First-principles data

Calculations on an ordered alloy with B substituting for 1 of 2 Al atoms in aluminum nitride (P6₃mc) (wurtzite, neutral AlBN₂ cell (Cm), whole (0001) planes of B, shear on the (101̄0) plane in the [1̄21̄0] direction, other stresses relaxed) with DFT-r2SCAN (remark: the cell distorts with no load, and only one orientation of that was followed; B has broken a bond, so the cell is no longer wurtzite) yield a shortest Al-N distance (among the unstrained crystal's neighbours, at the highest stress) of 1.85 Å, a longest Al-N distance (among the unstrained crystal's neighbours, at the highest stress) of 1.94 Å, a shortest B-N distance (among the unstrained crystal's neighbours, at the highest stress) of 1.49 Å and a longest B-N distance (among the unstrained crystal's neighbours, at the highest stress) of 1.50 Å.